Compound	Space group	System	Functional	Computed electronic band gap [eV]
Cu₂Nb₂Sr	I4/mmm, no. 139	on the lattice of SrNb2Ir2	HSE06	0.0